First-principles data

At the RPBE at r2SCAN's lattice level, the complex formed by a magnesium-on-silicon substitution and a chlorine-on-carbon substitution (MgSi–ClC) in 4H-SiC (P63mc, hexagonal) (4H polytype, 0 charge state, C1 symmetry) shows a mean distance from Mg to 3 C neighbours (for the defect's Mg) of 2.021 Å.